First-principles data

1. monoclinic HfO2, +1% isotropic strain within the (001) plane: PW91 electron effective mass m* 1.47 mₑ
2. Cd3Zn2S3Se2 (R3m, #160), -1.5% [1-100] uniaxial strain: mBJ electron effective mass m* 0.22 mₑ
3. Hf3ZrO8 (P-42m, #111), +0.5% isotropic strain within the (001) plane: DFT-PBEsol electron effective mass m* 0.83 mₑ
4. gamma-WO3, uniaxial strain ∥ [100]: -2.4%, transverse dimensions constant: DFT-PBE (remark: doubtful) electron effective mass m* 0.53 mₑ [observed: unstrained WO3 (P21/c): electron mass 0.9 m_e (298 K, approximate value)]
5. CSiO4 (I4_1md, #109): DFT-PBEsol electron effective mass m* 0.48 mₑ
6. Ga4AlN5 (R3m, #160): DFT-PBE electron effective mass m* 0.17 mₑ
7. Sr3HfZr2O9 (P4/mmm, #123), uniaxial strain ∥ [001]: +2%, transverse dimensions constant: DFT (r2SCAN) electron effective mass m* 0.53 mₑ
8. Pb3Hf2SnO9 (P3m1, #156): DFT-PBEsol electron effective mass m* 0.35 mₑ
9. cubic GeTiO3: DFT-PBEsol (remark: doubtful) electron effective mass m* 0.27 mₑ
10. H4SnN2F2 (C2/m, #12): DFT (LDA) electron effective mass m* 0.39 mₑ
11. WMoS4 (P-6m2, #187), -2.4% isotropic strain within the (0001) plane: LDA (VWN) electron effective mass m* 0.45 mₑ
12. GeSi3O8 (P2/m): optB88-vdW electron effective mass m* 0.44 mₑ